{"formula": "CoPt", "sg": "P4/mmm, tetragonal", "case": "lattice fixed to that of RuPt", "xc": "PBEsol+DMFT", "highest long-lived on-site d-electron moment in the paramagnetic (PM) phase [μ_B]": 1.689, "largest equal-time local magnetic moment of any d shell [μ_B]": 1.956, "quasiparticle mass renormalisation": 5.100}
{"formula": "Sn₂CdS₃", "sg": "I4/mmm, tetragonal", "xc": "HSE", "near-Fermi-level density of states (DOS, window half-width ≈ 0.2 eV) [states/eV per atom]": 0.023}
{"formula": "RuGaCl6", "sg": "R-3", "case": "-3% biaxial strain in the (0001) plane", "xc": "r²SCAN", "V/N [Å3/atom]": 20.0}
{"formula": "LaPS", "sg": "Pnma, orthorhombic", "case": "[100] axis strained uniaxially by +1.5%", "xc": "PET-MAD-S 1.6 (machine-learned potential)", "V/N [Å3/atom]": 23.8}
{"formula": "Mn₃Si₄", "sg": "I4/mmm, tetragonal", "case": "ferromagnetic (110) planes stacked antiferromagnetically", "xc": "GGA-PBEsol", "near-Fermi-level density of states (DOS, window half-width ≈ 0.4 eV) [states/eV per atom]": 0.637, "energy relative to the FM-initialized state [meV per Mn atom]": -0.21}
{"formula": "Li2CaPbCl6", "sg": "R3", "case": "-1.5% uniaxial strain along [0001]", "xc": "GGA-PBEsol", "E_strain [meV/atom]": 0.491, "uniaxial stress σ (positive in tension) [GPa]": -0.363}
{"formula": "TiTaNb3", "sg": "Fmm2", "xc": "r²SCAN", "theoretical density [g/cc]": 9.449, "mean nearest-neighbour distance [Å]": 2.841, "lattice parameter a [Å]": 3.304, "b lattice parameter [Å]": 4.625, "c-axis lattice parameter [Å]": 23.35, "mean radius of the first coordination shell around the niobium site [Å]": 2.942}
{"formula": "Gd₄PdO₇", "sg": "C2/m, monoclinic", "xc": "SevenNet-0 (machine-learned potential)", "formation energy [eV/atom]": -2.96}
{"formula": "Sr₆CSeCl₆", "sg": "P4/mmm, tetragonal", "xc": "WC", "Hill shear modulus [GPa]": 20.62, "Hill Young's modulus EH [GPa]": 52.27, "C11 [GPa]": 93.46, "C12 [GPa]": 10.65, "C13 [GPa]": 11.67, "C33 [GPa]": 82.99}
{"formula": "Zr₄NiSi₄", "sg": "C2/m, monoclinic", "xc": "GGA-PBEsol", "formation energy [eV/atom]": -1.01}
{"formula": "La4Ru4AlGa", "sg": "C2", "case": "+1.2% biaxial strain in the (100) plane", "xc": "AM05", "near-Fermi-level density of states (DOS, window half-width ≈ 0.2 eV) [states/eV per atom]": 0.500}
{"formula": "SnGe12Si", "sg": "R3m", "xc": "SOGGA", "remark": "doubtful: it includes the strain energy of another functional's geometry", "formation energy [eV/atom]": 0.03}
{"formula": "Sc6AlGaO2", "sg": "Fmmm", "case": "-1.5% uniaxial strain along [010]", "xc": "GGA-PBEsol", "V/N [Å3/atom]": 16.4}
{"formula": "TaMoRu3Co3", "sg": "P-4m2", "xc": "PET-OMat-S (machine-learned potential)", "V/N [Å3/atom]": 13.2}
{"formula": "Cd2Ge3O8", "sg": "C2/m", "case": "-2.4% uniaxial strain along [100]", "xc": "r²SCAN", "average electron effective mass [m₀]": 0.26}
{"formula": "double perovskite Ba₂CuOsO₆", "xc": "GGA-PBEsol", "formation energy [eV/atom]": -1.83}